Simulation summary

Within r2SCAN+rVV10 on rescaled PBEsol geometries, the B step edge (close-packed, triangular microfacet) on the (111) face of cubic Cu (space group Fm-3m, No. 225) (non-reconstructed (331) vicinal slab, 1 ML step height, 5.1 Å terrace width) (remark: such dipoles came out smaller than the few measured ones) is found to have a step dipole moment per period (positive if it lowers the work function) of 0.147 D.
Within RPBE on rescaled PBEsol geometries, the A step (close-packed, with a square microfacet) on the (111) surface of NiSi2 (fluorite structure, unreconstructed, terrace ending in a whole Si-Ni-Si layer, one layer high, from the vicinal (112) surface with terraces 8.8 Å wide, third lowest-energy edge termination in PBEsol at midway chemical potentials, whose least coordinated atom is Ni with 4 neighbours, with 1 fewer Si atom per period than the crystal and its terraces would have) (remark: rough, as it depends on the slab's thickness; such dipoles came out smaller than the few measured ones) is found to have a step dipole moment per period (positive if it lowers the work function) of 0.133 D.
The step along [001] on the (110) surface of RuAl (space group Pm-3m) (unreconstructed, one layer high, from the vicinal (320) surface with terraces 10.5 Å wide, second lowest-energy edge termination in PBEsol at midway chemical potentials, whose least coordinated atom is Ru with 8 neighbours, with 0.5 fewer Al atoms per period than the crystal and its terraces would have) was studied in LDA on rescaled PBEsol geometries (remark: such dipoles came out smaller than the few measured ones), where its step dipole moment per period (positive if it lowers the work function) equals 0.121 D.
Within RPBE on rescaled PBEsol geometries, the open step along [11-2] on the (111) surface of Rh (space group Fm-3m) (unreconstructed, one layer high, from the vicinal (354) surface with terraces 10.7 Å wide) (remark: such dipoles came out smaller than the few measured ones) is found to have a step dipole moment per period (positive if it lowers the work function) of 0.348 D.
The non-close-packed step running along [11-2] on the (111) surface of CoSi<sub>2</sub> (CaF2 structure, single-trilayer step on unreconstructed (153) vicinal, complete Si/Co/Si terraces of width 5.6 Å, next-to-lowest-energy PBEsol edge termination at the center of the chemical potential window, 5-coordinate Si as its least coordinated site, stoichiometry preserved) was studied in r2SCAN+rVV10 on rescaled PBEsol geometries (remark: such dipoles came out smaller than the few measured ones), where its step dipole moment per period (positive if it lowers the work function) equals 0.254 D.